According to RPBE//r2SCAN+rVV10, the reaction CHO2* + H2 → HCOOH + H* at a full inhibitor layer of HCOOH (bound by HCOOH → CHO2* + ½ H2; 5.6 per nm²) on bare TiN(100) surface (1.78 nm² of surface per supercell) (remark: r2SCAN+rVV10 missed its lab check on layers' densities and losses; a higher saddle may lie on the way) has an E_a from the adsorbed state of 2.15 eV and an apparent activation energy relative to the separated reactants of 2.16 eV.
At the HSE06-D3(BJ)//r2SCAN+rVV10 level, the reaction C4H10O3P* + H2O → BuPO3H2 + OH* at a full inhibitor layer of butylphosphonic acid (bound by BuPO3H2 + OH* → PC4H10O3* + H2O; 5.4 per nm²) on OH-terminated amorphous Al2O3 (7.2 OH nm⁻²) (1.11 nm² of surface per supercell) (remark: r2SCAN+rVV10 missed its lab check on layers' densities and losses; one patch of a glass that a learned potential made; the reference surface relaxed to a lower form; the slab has a lower form) shows an E_a from the adsorbed state of 1.03 eV and an apparent activation energy relative to the separated reactants of 0.69 eV.